Sc2Zn [Cmcm] by r2SCAN meta-GGA -> Im ε_inter at ħω = 0.5 eV 62, Im ε_inter at ħω = 0.75 eV 32, Im ε_inter at ħω = 1 eV 28, Im ε_inter at ħω = 1.25 eV 25, Im ε_inter at ħω = 1.5 eV 17, Im ε_inter at ħω = 2 eV 16
orthorhombic CmBS3 [Pna2_1] by r2SCAN meta-GGA -> mean net Bader charge per curium atom 1.92 e, mean Bader charge on boron atoms 1.77 e, mean Bader charge on sulfur atoms -1.23 e
KSnO(PO4) [Pna21] by r2SCAN meta-GGA -> electron effective mass m_n* (density of states) 0.47 mₑ, effective density of states for electrons at room temperature 8.2e+18 per cm³, energy separation to the next conduction band 0.65 eV, effective mass (holes) 4.0 mₑ, hole DOS mass m_dh 5.1 mₑ, effective density of states at the valence band edge at room temperature 2.9e+20 per cm³
rhombohedral Ta3Fe8Pt [R3m] by r2SCAN meta-GGA -> fractional change in magnetic moment per fractional change in volume 1.24, hydrostatic bulk modulus 199 GPa
C5H5NO3SZn [P21/c] by r²SCAN+rVV10 -> modulus of elasticity in shear 7.8 GPa, Young's modulus E 20.3 GPa, Poisson's ratio 0.30, mass density 2.22 g/cm3, hydrostatic bulk modulus 12.5 GPa, A_U 4.9
monoclinic MgInSn4 [C2/m] by r2SCAN meta-GGA -> principal EFG component V_zz at the Mg site -1.12 ×10²¹ V/m², EFG asymmetry parameter η at the Mg site 0.51, magnitude of C_Q(Mg) 5.41 MHz, position of the highest-frequency peak in the magnesium NQR spectrum 1.55 MHz, principal EFG component V_zz at the In site -9.71 ×10²¹ V/m², EFG asymmetry parameter η at the In site 0.63
tetragonal YPd2Au4 [I4/mmm] by r2SCAN meta-GGA (remark: metallic, and in good metals electrons carry most of the heat) -> bulk-to-shear modulus ratio 4.03, v_l 3.66 km s⁻¹, sound velocity v_T (shear mode) 1.58 km s⁻¹, average speed of sound 1.79 km s⁻¹, characteristic Debye temperature Θ 202 K, minimum lattice contribution to the thermal conductivity 0.54 W/m-K
tetragonal Ba2PdPt3Ga4 [P-4m2] by r2SCAN meta-GGA -> small-sphere absorption in water over the 400–700 nm range 26 μm²/μm³, small-sphere absorption in water over the 700–1350 nm range 5.4 μm²/μm³
SrMgPt2Al [I-4m2] by r2SCAN meta-GGA -> resistivity × MFP, worst axis 14.5 ×10⁻¹⁶ Ω m²
tetragonal WPd7 [I4/mmm] by r2SCAN meta-GGA -> L* 84, CIELAB a* 2, b* 1, CIELAB chroma C* 2
AgGaTe2 [I-42d] by HSE06 hybrid DFT -> computed electronic band gap 1.2 eV [observed: band gap = 1.32 eV (chalcopyrite, direct)]
triclinic (N2H5)4(P4O12) [P-1] by r²SCAN+rVV10 -> electron band mass 0.85 mₑ
triclinic Ca2Cu(Te2O4F2)(TeO3)2 [P-1] by r2SCAN meta-GGA -> electron effective mass at 14° from the a axis 44 mₑ
triclinic C10H10O7 [P-1] by r²SCAN+rVV10 -> hole mass 26° off [110] 9.4 mₑ, hole mass 24° off [1−10] 20 mₑ, hole effective mass at 17° from the c* axis 29 mₑ
tetragonal NiRh2Ir9 [P4/mmm] by r2SCAN meta-GGA -> Ni 3d partial density of states at the Fermi level per eV per Ni atom 0.88, Rh 4d partial density of states at the Fermi level per eV per Rh atom 0.91, Ir 5d partial density of states at the Fermi level per eV per Ir atom 0.96
La2NiAlO6 [C2/m] by r²SCAN+U shifted to the HSE06 gap -> computed absorption onset relative to the band gap 0.23 eV, direct absorption edge (α = 10 μm⁻¹) 2.92 eV, α at 589 nm (direct transitions only) 0.00 per μm, η_max of an ideal 0.5 μm thick solar cell (direct transitions only) 15.4 %